Simulation summary

formula	symmetry	method	enthalpy of formation [eV atom⁻¹]
Sc2ZrAlN	P4/mmm	r2SCAN	-1.13
orthorhombic Ba₁₁Sr₃	Immm	r2SCAN	0.02